NaKO (space group P4/nmm, tetragonal) was studied in r2SCAN+rVV10, where its shear modulus equals 20 GPa and its Young's modulus equals 53 GPa.
Within DFT-r2SCAN, La2BaSe4 (space group I-42d, tetragonal) is found to have a shear modulus of 29 GPa and a Young's modulus of 73 GPa.
TaNaF6 (space group Fm-3m, cubic) was studied in DFT-r2SCAN, where its shear modulus equals 11 GPa and its Young's modulus equals 29 GPa.
GdCl3 (space group P6_3/m, hexagonal) was studied in DFT-r2SCAN, where its shear modulus equals 20 GPa and its Young's modulus equals 51 GPa.
Within DFT-r2SCAN, ScAuO2 (space group P6_3/mmc, hexagonal) is found to have a shear modulus of 44 GPa and a Young's modulus of 120 GPa.
CaAs (space group P-62m, hexagonal) was studied in DFT-r2SCAN, where its shear modulus equals 32 GPa and its Young's modulus equals 80 GPa.
Ag2BaO4 (space group P4_2/mmc, tetragonal) was studied in r2SCAN+rVV10, where its shear modulus equals 25.7 GPa and its Young's modulus equals 66.6 GPa.
Within DFT-r2SCAN, MnBi (space group P4/mmm) is found to have a shear modulus of 15 GPa and a Young's modulus of 40 GPa.